Simulation summary

Formula  Symmetry  Method  Remark  Result
As₂PY₃  No. 164  DFT-r2SCAN  -  ε2^inter(3 eV) 9.5; ε2^inter(5 eV) 9.2
BLaPd₃  No. 99  DFT-r2SCAN  -  Vzz(La) -5.44 ×10²¹ V/m²; η of the EFG at La 0.00; La quadrupolar coupling magnitude 27.1 MHz; max. NQR freq. (La) 5.80 MHz; Vzz(B) -0.61 ×10²¹ V/m²; η of the EFG at B 0.00
Li4FeTaO6  C2  r2SCAN+U  -  mean atomic volume 9.2 Å3/atom
BaF₁₁Np₂  No. 46  r2SCAN+U  -  average Ba Bader charge 1.79 e; average Np Bader charge 2.98 e; average F Bader charge -0.70 e
CrInMo₂O₈  No. 164  r2SCAN+U  -  average electron effective mass 2.10 m_e
CuF2  Cmmm  DFT-r2SCAN  -  me*[001] 1.3 m_e; electron effective mass along a 1.5 m_e; conduction-band effective mass along b 9.6 m_e
La₂SnY  No. 123  DFT-r2SCAN  metallic, and in good metals electrons carry most of the heat  electronic contribution to the thermal conductivity (WF law, PBEsol, 300 K) 9.4 W/m·K; Pugh ratio (K/G) 1.64; speed of sound (longitudinal) 3.59 km/s; transverse sound velocity 2.08 km/s; vm 2.31 km/s; Debye temperature θD 220 K; minimum lattice thermal conductivity κ_min 0.44 W/m·K
LaTe₄Y₃  No. 65  r2SCAN+rVV10  -  nearest-neighbour Y–Te distance 3.04 Å; nearest-neighbour La–Te distance 3.18 Å